Task: estimate the r²SCAN+rVV10 result for ZrO2 (polar orthorhombic, Pca2_1) with Sr on 3.12% of cation sites and O-site vacancies of which 1.56% of O sites are compensating and 3.12% uncompensated (stress-free, one quasi-random Zr31SrO61 cell).
Answer: mean Bader charge of Sr 1.59 e, mean Bader charge of Zr 2.61 e and mean Bader charge of O -1.35 e

Q: What does r²SCAN+rVV10 give for P21/c Hf0.5Zr0.5O2 with 6.25% of the cations replaced by Sr and 6.25% by W (stress-free, one quasi-random Hf14Zr14Sr2W2O64 cell)?
A: The mean Bader charge of Sr is 1.58 e, the mean Bader charge of Hf is 2.72 e, the mean Bader charge of Zr is 2.68 e, the mean Bader charge of W is 3.13 e and the mean Bader charge of O is -1.33 e.